When Be$_2$GeCN$_4$ (space group I-4, no. 82) is calculated with r2SCAN meta-GGA, the ΔE$_f$ is -0.51 eV per atom.
When the (11-22) face of V$_3$CoBe$_3$B$_2$ (space group P-62m, no. 189) (no spin) is calculated with r2SCAN meta-GGA, the γ$_{surf}$ is 3.33 J m-2.
When Li$_5$B$_6$C$_6$ (space group P-31m, no. 162) is calculated with r2SCAN meta-GGA, the theoretical density is 2.08 g/cm³, the energy relative to competing phases is 57 meV per atom, the cohesive energy (E$_{coh}$) is 5.68 eV per atom and the total DOS at the Fermi energy is 0.21 per eV per atom.
We ran HSE06 hybrid DFT on Cs$_2$NaPd$_3$IrTe$_6$ (space group R-3m, no. 166) and found that its calculated VBM–CBM gap is 1.18 eV.
When HfTaSi$_2$AsSe (space group P4mm, no. 99) is calculated with DFT (PBEsol), the cell volume per atom is 16.7 Å³ per atom.
When MnAl3Sb3Se (space group R3m) is calculated with HSE06 hybrid DFT, the calculated smallest direct gap is 1.67 eV and the energy relative to competing phases is 27 meV per atom.
We ran r²SCAN+U on Y$_2$Cu$_2$O$_5$ (space group Pna2$_1$, no. 33) and found that its calculated smallest direct gap is 2.07 eV.
We ran r²SCAN+rVV10 on the (100) face of CuAu-I ordered InGaAs$_2$ and found that its γ$_{surf}$ is 0.75 J m-2.
When ZnNiMnF6 (space group P42nm) is calculated with r²SCAN+U, the calculated VBM–CBM gap is 3.23 eV.
We ran isotropic Eliashberg theory in PBEsol on BaPb (space group Cmcm, no. 63) and found that its superconducting transition temperature from isotropic Eliashberg theory is 0.0 K.
When BaSrZr$_2$SeS$_5$ (space group Pmc2$_1$, no. 26) is calculated with r²SCANh (remark: without LO-TO splitting), the ω$_{max}$(Γ) is 406 1/cm.
When OsSiS (space group Pmn2$_1$, no. 31) is calculated with HSE06 hybrid DFT, the total magnetic moment per atom is 0.00 μ_B/atom.
We ran r2SCAN meta-GGA on HfZrOs2 (space group Fm-3m) and found that its B$_0$ is 229 GPa.
When BaY$_4$Ge$_3$Si$_2$O$_{17}$ (space group P2$_1$/m, no. 11) is calculated with HSE06 hybrid DFT, the calculated smallest direct gap is 5.97 eV, the theoretical density is 4.56 g/cm³ and the energy relative to competing phases is 10 meV per atom.
When CsTa₃Te₃ (space group P2₁/m) is calculated with rev-vdW-DF2, the ΔE$_f$ is -0.45 eV per atom.
We ran r²SCANh on wurtsalt ZnZrN$_2$ and found that its cell volume per atom is 12.2 Å³ per atom.
When PtS (space group P42/m) (temperature: 300) is calculated with Boltzmann equation in the hybrid HSE06, the mean phonon thermal conductivity at 300 K from Boltzmann transport with the HSE06 hybrid functional is 42.08 W/(m·K), the LTC in the most thermally resistive direction at 300 K from the phonon Boltzmann equation at the HSE06 level is 38.99 W/(m·K), the max-to-min anisotropy ratio of the phonon thermal conductivity at 300 K from HSE06 BTE calculations is 1.12 and the avg. phonon linewidth/frequency (300 K, BTE, HSE06) is 0.10 %.
When BaLaZrTiN$_4$ (space group P4mm, no. 99) is calculated with r²SCAN+rVV10, the theoretical density is 6.16 g/cm³, the energy relative to competing phases is 118 meV per atom, the cohesive energy (E$_{coh}$) is 6.17 eV per atom and the total DOS at the Fermi energy is 0.46 per eV per atom.
When CdZnSbAs (space group Pca2$_1$, no. 29) is calculated with r2SCAN meta-GGA, the cell volume per atom is 24.0 Å³ per atom.
We ran r²SCAN+rVV10, harmonic on Hf4Be2GeSiTe2 (space group Pmm2) and found that its single-axis r.m.s. atomic displacement √⟨u²⟩ of Ge at T = 298 K (r2SCAN with van der Waals correction) is 0.064 Å.
We ran HSE06 hybrid DFT on L-antimony(III) oxyfluoride and found that its electronic dielectric constant is 3.31, its lowest optical phonon frequency ω$_{opt}$(Γ) is 28 1/cm and its highest Γ-point phonon frequency including LO–TO splitting is 679 1/cm.
We ran r2SCAN meta-GGA on the (11-20) surface of BeGaAsTe (space group P3m1) and found that its VBM depth below vacuum is 5.26 eV.
We ran r²SCAN+rVV10 with independent particles and HSE06's gap on GaAl$_7$Te$_{12}$ (space group Pm, no. 6) and found that its difference in optical absorption threshold between polarizations is 1.02 eV, its high-frequency dielectric constant ε$_∞$ in the independent-particle approximation is 7.44, its maximum theoretical power conversion efficiency (PCE) of a solar absorber layer 500 nm thick is 16.3 % and its absorption coefficient at 589 nm is 0.75 per μm.
We ran strained cells' stresses (r²SCAN) on NbP$_2$S$_8$ (space group P-4n2, no. 118) and found that its P-wave modulus M as provided to AMSET is 25 GPa.